{"compound": "c-In2O3", "system": "substitutional Zn impurity at the In site, charge +1, spin 1, on the In site with 6 O at a mean 2.19 Å, about C2 symmetry, nucleus: In with 6 O at 2.12 to 2.27 Å, 2.27 Å from the atom with the most spin, mean of 2 alike", "method": "DFT-HSE06", "remark": "a lower, rearranged state exists; the isotropic part lacks core polarization", "smallest-magnitude principal component of the indium-115 hyperfine interaction [MHz]": -24.9, "principal ¹¹⁵In hyperfine coupling constant of intermediate magnitude [MHz]": -25.9, "¹¹⁵In HFC tensor principal value of greatest magnitude [MHz]": -28.6}